Simulation summary

[r2SCAN meta-GGA] monoclinic HfO2 [P21/c], La on Hf's site next to interstitial F, charge -2, atom: O with 2 Hf at 2.00 to 2.09 Å, 1 La at 2.35 Å, 1 F at 2.38 Å and 1 O at 2.39 Å, 2.3 Å from the defect: O Bader charge q (ground state) = -1.28 e, defect-induced change in the Bader charge on oxygen = 0.01 e
[r2SCAN meta-GGA] tetragonal HfSiO4 [I41/amd], substitutional N impurity at the O site complexed with a substitutional Ti impurity at the Hf site, defect charge of +1: Bader partial charge q on one oxygen atom lying 3.9 Å from the defect center = -1.48 e, Bader partial charge q on one oxygen atom lying 4.1 Å from the defect center = -1.50 e, Bader partial charge q on one oxygen atom lying 5.4 Å from the defect center = -1.48 e
[r2SCAN meta-GGA] β-Ga2O3 [C2/m], substitutional N impurity at the O site complexed with a substitutional Zn impurity at the Ga site, defect charge 0, 3-fold O site (O–Ga 1.84–1.94 Å) and 4-fold Ga site (Ga–O 1.84–1.87 Å): Bader partial charge q on one oxygen atom lying 2.1 Å from the defect center = -0.94 e, Bader partial charge q on one oxygen atom lying 2.3 Å from the defect center = -1.29 e, Bader partial charge q on one gallium atom lying 2.3 Å from the defect center = 1.84 e, Bader partial charge q on one oxygen atom lying 2.4 Å from the defect center = -1.29 e, Bader partial charge q on one gallium atom lying 2.6 Å from the defect center = 1.94 e, Bader partial charge q on one oxygen atom lying 2.6 Å from the defect center = -1.28 e
[r2SCAN on r2SCAN+rVV10 geometries] CH3-terminated α-cristobalite SiO2(101) (4.9 Si-CH3/nm²), O atom (in O4Ru; bonded to Ru; one of 2 alike) of reacted RuO4 (turned into CH3O4Ru (with CH3 from the slab, on Si)), coverage = 0.61/nm2 (remark: other products may be lower; less sure, as electrons probably drifted into a level that the hole pulls down): net Bader charge of the core-ionized oxygen atom, core-hole charge included = -0.43 e, Bader electrons gained by the adsorbate upon core-hole creation (overestimates the charge transfer) = 0.30
[r2SCAN meta-GGA] monoclinic ZrO2 [P21/c], substitutional Al impurity at the Zr site complexed with a substitutional Ta impurity at the Zr site, defect charge of 0: Bader partial charge q on one oxygen atom lying 3.0 Å from the defect center = -1.39 e, net Bader charge of one oxygen atom located 3.1 Å from the center of the defect, for the lower-valued of 2 kinds of site there = -1.38 e, q_Bader(O) for one atom 3.1 Å from the defect center (higher of 2 distinct values at this distance) = -1.27 e, Bader partial charge q on one zirconium atom lying 3.1 Å from the defect center = 2.67 e, Bader partial charge q on one oxygen atom lying 3.2 Å from the defect center = -1.33 e, Bader partial charge q on one oxygen atom lying 3.7 Å from the defect center = -1.40 e